DFT results

Task: estimate the r2SCAN result for Ba on Al's site in GaAl7N8 (space group Cm) (an ordered alloy, on the 2a site with 4 N neighbours at a mean 1.90 Å).
Answer: number of unpaired electrons in the 0 charge state 1 and number of unpaired electrons in the -1 charge state 0.0

Task: estimate the r2SCAN result for an O atom (bonded to 1 In and 1 Ga; 3.13 Å from the defect) at an O vacancy with one H 3.4 Å away (charge +1; as H on metal; the missing O was bonded to 1 In and 3 Ga; the metals nearest to the vacant site are Ga at 1.8 Å, Ga at 2.0 Å, Ga at 2.2 Å, In at 2.7 Å and Ga at 3.3 Å) in amorphous InGaO_x (In/Ga = 1/2) (remark: such values missed their lab check; a learned potential made the glass).
Answer: C_Q(¹⁷O) -6.60 MHz and ηQ 0.51

Task: estimate the r2SCAN result for cubic Ru (space group Fm-3m) (hydrostatic tensile loading).
Answer: hydrostatic stress per unit linear strain (3B, three times the bulk modulus) 996 GPa

Q: What does r2SCAN give for an oxygen vacancy defect (Vac_O) in zircon (ZrSiO4) (total spin moment of 1 μB in the -1 charge state and 0 μB in the -2 charge state, with a metastable structure in the -1 charge state) (remark: the spin is unsure; a lower electronic state was found)?
A: The ΔQ in the one-dimensional configuration coordinate diagram (-1/-2) is 2.54 amu^½ Å and the largest shift in atomic position between the relaxed -1 and -2 charge states is 0.24 Å.

Task: estimate the r2SCAN + harmonic transition-state theory result for interstitial boron (B_i) diffusion in hexagonal Zr (space group P6_3/mmc) (fast-diffusion direction, parallel to the (001) plane) (remark: this method missed its lab check on diffusivities).
Answer: log10 of the diffusion coefficient in m²/s at 100 °C -26.4, log10 of the diffusion coefficient in m²/s at 400 °C -17.1, log10 of the diffusion coefficient in m²/s at 800 °C -12.8, diffusion activation energy Q (from the slope of the Arrhenius plot at 400 °C) 1.54 eV and log10 D0 (D0 in m²/s, T = 400 °C) -5.6

Task: estimate the r2SCAN result for an ordered alloy with La on 1 of 16 Mo sites in Mo (space group Im-3m) (neutral Mo15La cell of symmetry Pm-3m, in tension along [100], other stresses relaxed).
Answer: ε_trans (⊥ load, ⊥ [010]) at ε_axial = +10.5% -2.5 %, ε_trans (⊥ load, ⊥ [010]) at ε_axial = +11.2% -2.7 %, ε_trans (⊥ load, ⊥ [010]) at ε_axial = +11.9% -2.9 % and ε_trans (⊥ load, ⊥ [010]) at ε_axial = +12.5% -3.1 %

Q: What does HSE06 give for yttrium replacing aluminum (Y_Al) in AlN (charge +1, spin 1/2, about Cs symmetry, nucleus: Y with 5 N at 2.14 to 2.84 Å, part of the defect, 2.21 Å from the atom with the most spin) (remark: the isotropic part lacks core polarization)?
A: The isotropic part of the ⁸⁹Y hyperfine tensor is -13.0 MHz and the anisotropic ⁸⁹Y hyperfine parameter b (A∥ = a + 2b) is -14.1 MHz.

Q: What does HSE06 give for the F_O defect in amorphous InGaZnO4 (O site with d(O–Ga) = 1.82 Å and d(O–In) = 2.10, 2.11 Å in the defect-free cell) (remark: a learned potential made the glass; not checked against measurements; one site in one model)?
A: The Fermi level, counted upwards from the conduction band minimum, at which the ion takes two electrons and parts into a neutral O vacancy and a distant ion (charge +1) is 0.60 eV.

Task: estimate the r2SCAN ΔSCF on HSE06 geometries result for an O atom (bonded to 1 H at 1.00 Å and 3 Ga at 1.97 to 2.20 Å; bonded to the added H; 3.2 Å into the amorphous InGa3Zn2O8 from the interface) at Ti on Ga's site with added H (charge +2; 2.7 Å into the amorphous InGa3Zn2O8 from the interface) in a stack of amorphous HfO2 on amorphous InGa3Zn2O8 (remark: atoms' shifts narrowly missed their lab check; one small model of the interface; includes a wider rearrangement of the stack).
Answer: O 1s CLS vs. the same atom with the defect absent 1.18 eV

Q: What does PBEsol on HSE06 geometries give for a defect pair of tungsten replacing hafnium and barium replacing hafnium (W_Hf–Ba_Hf) in monoclinic HfO2 (space group P2_1/c) (charge +1, spin 1/2, about C1 symmetry, nucleus: Ba with 8 O at 2.41 to 3.27 Å, part of the defect, 4.43 Å from the atom with the most spin) (remark: a lower, rearranged state exists)?
A: The ¹³⁷Ba nuclear quadrupole coupling constant is -111 MHz and the net spin within the atom's Voronoi cell is 0.026 electrons.

Task: estimate the HSE06 result for Ag on Zr's site in monoclinic ZrO2 (space group P21/c) (charge -2, spin 1/2, about C1 symmetry, nucleus: O with 2 Zr at 1.99 to 2.08 Å and 1 Ag at 2.07 Å, 2.07 Å from the atom with the most spin).
Answer: a_iso(¹⁷O) -61.0 MHz, electron–nuclear dipolar coupling constant T for ¹⁷O (A∥ = A_iso + 2T) -21.3 MHz, ¹⁷O quadrupole coupling constant -2.94 MHz, quadrupolar asymmetry parameter ηQ 0.19, net spin within the atom's Voronoi cell 0.128 electrons and PAW-sphere s spin population of the atom 0.008 electrons

Q: What does r2SCAN+rVV10 give for an adsorbed iron cluster of 3 atoms on the clean W-terminated WC(0001) surface (most stable configuration found, no reaction with the surface) (remark: this method missed its lab check)?
A: The binding energy per atom relative to isolated adatoms (positive = bound) is 0.16 eV, the single-atom removal energy, referenced to an isolated adatom on the surface is 0.41 eV, the energy per atom relative to the bulk metal is 0.41 eV and the cluster binding energy per atom with respect to atoms in vacuum (> 0 if bound) is 4.47 eV.